First-principles data

r2SCAN meta-GGA run on Cu₃MoO₃ (P2₁/m, no. 11) finished: formation energy per atom = -1.14 eV atom⁻¹
r²SCAN+rVV10 run on In₂TeS₅ (P1̄, no. 2) finished: formation energy per atom = -0.46 eV atom⁻¹
r2SCAN meta-GGA run on SrCa4Si2 (Cm) finished: formation energy per atom = -0.45 eV atom⁻¹
r²SCAN+U run on NbV₂O₆ (P2₁, no. 4) finished: formation energy per atom = -2.70 eV atom⁻¹
r2SCAN meta-GGA run on InIrO (P3̄, no. 147) finished: formation energy per atom = -0.95 eV atom⁻¹
r2SCAN meta-GGA run on TiIn₂Sn (P6̄2m, no. 189), NM calculation finished: formation energy per atom = -0.17 eV atom⁻¹
r²SCAN+rVV10 run on Cs₂S (P6₃/mmc, no. 194) finished: formation energy per atom = -1.08 eV atom⁻¹; vs experiment: Cs2S (Pnma): formation enthalpy -360 kJ/mol, or -1.24 eV/atom (298 K)
r²SCAN+U run on Ru2WO6 (Pmn21) finished: formation energy per atom = -1.49 eV atom⁻¹